Relaxed structures from a DFT study of a recoiling Ga atom in InGaAs2; CuAu-ordered zinc blende structure, bonded to 4 As, 144-atom cell at 0 K, 23° from pointing at a bonded neighbour, on a line that passes 1.0 Å from the As atom 2.3 Å ahead

They can include metastable forms, forms that only their symmetry keeps from distorting, and reference structures, such as a clean host or a free molecule. Many lattices were held, and may come from another functional. Learned potentials proposed many of the starting structures, and made any amorphous part.

A supercell after a recoil (72 As, 36 Ga and 36 In atoms), relaxed in r2SCAN:
144
Lattice="12.4592 0 11.8422 0 12.4592 11.8422 -12.4592 0 11.8422" pbc="T T T"
In 0.089 4.099 5.823
As -4.165 1.998 7.374
As 0.073 2.018 7.397
As 4.354 1.975 7.35
As 0.073 6.195 7.394
Ga 2.263 1.964 8.618
Ga -2.098 2.114 8.686
Ga 2.165 6.298 8.687
Ga 6.342 2.011 8.832
Ga -1.981 6.141 8.782
Ga -6.131 2.11 8.895
As 2.254 4.131 9.87
As -1.937 0.058 10.149
As -6.172 0.001 10.225
As -2.133 4.096 10.173
As 6.246 4.095 10.205
As -2 8.212 10.165
As 2.163 8.274 10.17
As -5.821 4.02 10.423
As 0.111 3.209 10.526
In -8.114 4.102 11.726
In 0.076 8.237 11.744
In 0.159 0.127 11.753
In 4.132 4.102 11.798
In -4.043 8.055 11.81
In -4.206 3.201 12.818
In 0.16 4.078 12.868
As 4.25 2.019 13.398
As 8.386 2.005 13.361
As -8.358 2.065 13.362
As -4.043 5.915 13.409
As 4.204 6.193 13.395
As 0.093 10.296 13.387
As 0.067 6.439 13.686
As 0.212 1.738 13.85
Ga -6.18 2.187 14.493
Ga -2.14 2.084 14.557
Ga -10.37 2.032 14.745
Ga 6.335 2.044 14.735
Ga 10.439 2.037 14.734
Ga 6.313 6.199 14.732
Ga -2 10.319 14.738
Ga -6.104 6.179 14.769
Ga 2.174 10.328 14.759
Ga -2.111 6.209 14.928
Ga 2.231 6.256 14.903
Ga 2.355 1.947 14.976
As -6.079 0.075 15.953
As -2.061 0.021 16.076
As -10.294 4.113 16.095
As -6.153 4.11 16.117
As 6.311 4.125 16.093
As 10.459 4.117 16.089
As -6.116 8.275 16.105
As 6.326 8.289 16.086
As -1.996 12.402 16.078
As 2.168 12.408 16.097
As -1.994 4.072 16.155
As 2.206 4.118 16.194
As -2.024 8.313 16.203
As 2.232 8.316 16.233
In 4.33 12.388 17.579
In -8.222 4.11 17.694
In -4.085 4.098 17.725
In 0.089 4.098 17.744
In 8.385 4.116 17.686
In -8.197 8.293 17.675
In 0.091 8.271 17.748
In 8.396 8.261 17.695
In -4.08 12.376 17.66
In 0.081 12.398 17.67
In 4.288 4.125 17.769
In 4.335 8.246 17.798
In -4.101 8.287 17.781
As -4.055 2.018 19.317
As 0.091 2.02 19.323
As -8.185 6.216 19.26
As -4.069 6.176 19.331
As 0.099 6.187 19.326
As 8.393 6.182 19.291
As 8.388 10.332 19.302
As 0.097 10.364 19.325
As 4.292 10.374 19.299
As 4.269 2.041 19.354
As 4.327 6.159 19.402
As -8.187 10.307 19.37
As -4.068 10.371 19.357
Ga -1.985 2.021 20.683
Ga 2.17 2.042 20.678
Ga -6.147 6.178 20.682
Ga -1.981 6.185 20.684
Ga 2.189 6.188 20.68
Ga -6.122 10.332 20.735
Ga 6.342 10.316 20.695
Ga 10.467 10.322 20.669
Ga -10.318 10.363 20.659
Ga -1.974 10.36 20.698
Ga 2.2 10.351 20.659
Ga 6.416 6.083 20.798
As -1.991 4.107 22.045
As 2.201 4.119 22.038
As -1.961 8.276 22.044
As 2.189 8.276 22.027
As -10.303 12.42 22.034
As 2.219 12.447 21.982
As 6.341 12.399 22.048
As 10.481 12.393 22.039
As -6.128 8.248 22.065
As 6.347 8.222 22.06
In -4.019 12.366 23.526
In -4.094 4.105 23.62
In 0.11 4.119 23.629
In 4.259 8.234 23.637
In -8.226 8.262 23.628
In -4.037 8.294 23.633
In 0.122 8.308 23.646
In 8.412 12.342 23.643
In -12.37 12.394 23.649
In 4.257 12.403 23.628
In -8.256 12.433 23.662
As 0.038 2.033 25.218
As -4.065 6.201 25.216
As 0.105 6.205 25.217
As 4.276 6.159 25.225
As 8.405 10.217 25.199
As -8.223 10.334 25.223
As 4.246 10.325 25.215
As -4.039 10.407 25.238
As 0.114 10.426 25.191
Ga -1.979 6.196 26.573
Ga 2.192 6.182 26.57
Ga 2.177 10.344 26.586
Ga 6.328 10.325 26.562
Ga -6.143 10.388 26.58
Ga -1.946 10.393 26.594
As -1.994 8.286 27.921
As 2.172 8.263 27.936
As 6.31 12.403 27.918
As 2.256 12.321 28.1
In 0.08 8.286 29.513
In -4.103 12.406 29.535
In 0.045 12.444 29.51
In 4.339 12.384 29.655
As 0.068 10.353 31.123
